Simulation summary

r²SCAN+rVV10 gives a neutral interstitial C atom (C_i) in Mg4SnSb [No. 123] (48-atom cell) a N(E) within ~0.4 eV of EF of 0.330 states/eV per atom.
GGA-PBEsol gives BaSr2S3 [No. 15] a cell volume per atom of 28 A^3/atom.
HISS predicts that a thin film exposing the (100) face of AgCu4Al2 (about 8 Å thick (on the ordered crystal's own axes)) has a N(E) within ~0.2 eV of EF of 0.318 states/eV per atom.
HSEsol gives a (010)-oriented surface of orthorhombic silver indium diselenide (12.8 Å film) a conduction band minimum below the vacuum level of 4.5 eV.
r²SCAN+SOC predicts that Ge at the Al position (Ge_Al) (site 4 of 6) in IrPtNi4Al6 [No. 1] (1 in 18) has a N(E) within ~0.4 eV of EF of 0.365 states/eV per atom.
r²SCAN gives a thin film exposing the (100) face of La3Pd (about 7 Å thick, with Y for the outermost La) a N(E) within ~0.2 eV of EF of 1.152 states/eV per atom.
HISS predicts that the (11-20) surface of Ti4SnN2O [P-6m2] (7.6 Å film) has a theoretical bandgap of 0.0 eV.
GGA-PBEsol predicts that Nb5Mo4Co [No. 123] has a min. optical phonon freq. at Γ (imag. as negative) of 48.09 cm^-1.
r²SCAN gives SnGe3O8 [Pmmm] a lattice parameter a of 2.957 Å, a b-axis length of 6.354 Å and a c-axis lattice parameter of 6.403 Å.
HSE gives a neutral Pt vacancy (next to 4 Cr and 8 Pt) in YCrPt6 [P4/mmm] (32-atom cell, from the pure elements) (remark: doubtful: it includes the strain energy of another functional's geometry) a defect formation energy of 1.4 eV.
HISS gives P at the N position (P_N) (6-fold site) in magnesium boron nitride [No. 123] (1 in 24) a theoretical largest gap near EF of 1.314 eV and a theoretical highest occupied to lowest unoccupied eigenvalue gap of 1.314 eV.
HSE predicts that ordered In0.125Ga0.375Al0.5Sb0.5As0.5 [No. 1] has a density of 4.756 g cm⁻³, an average nearest-neighbour interatomic distance of 2.543 Å, a lattice parameter a of 8.429 Å, a b-axis length of 8.441 Å, a c-axis lattice parameter of 8.443 Å and an average distance from As to its 4 nearest neighbors of 2.525 Å.